DFT results

We ran DFT (PBEsol) on a titanium substitutional on tantalum (TiTa) in TaAu4 (space group C2/m, No. 12) (site fraction 1/6) and found that its energy of substitution is -1.56 eV. When a cobalt substitutional on calcium (CoCa) in orthorhombic CaTiO3 (space group Pnma, No. 62) (site fraction 1/8) is calculated with DFT (PBEsol), the energy of substitution is 6.24 eV. We ran DFT (PBEsol) on a nitrogen substitutional on oxygen (NO) (next to 1 Ru) in layered perovskite Sr2RuO4 (site fraction 1/20) and found that its energy of substitution is 4.02 eV. We ran DFT-LDA on a barium substitutional on strontium (BaSr) in Sr2CaO3 (space group P-3m1, No. 164) (site fraction 1/8) (remark: doubtful: it includes the strain energy of another functional's geometry) and found that its energy of substitution is 0.82 eV. When a boron substitutional on carbon (BC) in Sc2ZrAlC (space group P4/mmm, No. 123) (site fraction 1/6) is calculated with MACE-MPA-0 (machine-learned potential), the energy of substitution is 1.30 eV. When a molybdenum substitutional on vanadium (Mo_{V}) in Ta6VRu (space group I4/mmm, No. 139) (site fraction 1/4) is calculated with HSE06 hybrid DFT, the energy of substitution is -0.63 eV. We ran mBEEF on a chlorine substitutional on oxygen (ClO) in Ra2CaPtO6 (space group Fm-3m, No. 225) (site fraction 1/24) (remark: doubtful: it includes the strain energy of another functional's geometry) and found that its energy of substitution is 0.84 eV. When a gallium substitutional on aluminum (GaAl) in La4AgZn2Al (space group R-3m, No. 166) (site fraction 1/4) is calculated with PET-OMat-S (machine-learned potential), the energy of substitution is -0.44 eV. When an indium substitutional on palladium (InPd) in PdSnF6 (space group P-31c, No. 163) (site fraction 1/6) is calculated with r2SCAN meta-GGA, the energy of substitution is -5.80 eV. We ran BLYP on a germanium substitutional on oxygen (GeO) (6-fold site) in tetragonal SrRuO3 (space group I4/mcm, No. 140) (site fraction 1/24) (remark: doubtful: it includes the strain energy of another functional's geometry) and found that its energy of substitution is 6.06 eV. We ran SCAN+rVV10 on a bismuth substitutional on arsenic (BiAs) (site 1 of 3) in La2RhCo3As4 (space group C222, No. 21) (site fraction 1/12) (remark: doubtful: it includes the strain energy of another functional's geometry) and found that its energy of substitution is 2.16 eV. When a phosphorus substitutional on antimony (PSb) in Bi2Sb2STe5 (space group P-1, No. 2) (site fraction 1/6) is calculated with r²SCAN+D3(BJ), the energy of substitution is 0.91 eV. We ran DFT (PBEsol) on a potassium substitutional on cerium (KCe) in CeNi2Al3 (space group P6/mmm, No. 191) (site fraction 1/6) and found that its energy of substitution is 3.56 eV. We ran PET-MAD-S 1.6+D3(BJ) (machine-learned potential) on Zr substituting for Nb (site 1 of 2) in NbS3-I (space group P-1) (1 in 8) and found that its energy of substitution is -1.73 eV. We ran vdW-DF3-opt1 on a zirconium substitutional on tungsten (ZrW) in WZnAl2 (space group I-4m2, No. 119) (site fraction 1/9) and found that its energy of substitution is -0.58 eV. When a phosphorus substitutional on selenium (PSe) (6-fold site) in Nb3Se4 (space group P63/m, No. 176) (site fraction 1/24) is calculated with DFT (PBEsol), the energy of substitution is -0.17 eV. When a chromium substitutional on tin (CrSn) in Sr2SnO4 (space group P42/ncm, No. 138) (site fraction 1/4) is calculated with WC (remark: doubtful: it includes the strain energy of another functional's geometry), the energy of substitution is -0.98 eV. We ran HSE06 hybrid DFT on a magnesium substitutional on silver (MgAg) in TiMo5IrAg (space group Pmm2, No. 25) (site fraction 1/4) and found that its energy of substitution is -0.60 eV. We ran DFT-LDA on an indium substitutional on mercury (InHg) (site 1 of 3) in Cd3Hg3S5Se (space group P1, No. 1) (site fraction 1/9) (remark: doubtful: it includes the strain energy of another functional's geometry) and found that its energy of substitution is -0.50 eV. We ran PET-MAD-S 1.6 (machine-learned potential) on an arsenic substitutional on phosphorus (AsP) in BSi2P (space group I-42d, No. 122) (site fraction 1/16) and found that its energy of substitution is 0.54 eV. When a gold substitutional on germanium (AuGe) in chalcopyrite CdGeAs2 (site fraction 1/8) is calculated with MS1 (remark: doubtful: it includes the strain energy of another functional's geometry), the energy of substitution is 1.33 eV. When a hafnium substitutional on copper (HfCu) (site 1 of 2) in kesterite-type Cu2ZnSnSe4 (site fraction 1/10) is calculated with r2SCAN meta-GGA (remark: doubtful), the energy of substitution is -0.08 eV. We ran DFT (PBEsol) on a palladium substitutional on copper (PdCu) in LaCuO3 (space group Imma, No. 74) (site fraction 1/8) and found that its energy of substitution is 0.23 eV. When a niobium substitutional on silicon (NbSi) in BaSi2 (space group P4332, No. 212) (site fraction 1/16) is calculated with r2SCAN meta-GGA, the energy of substitution is 1.83 eV.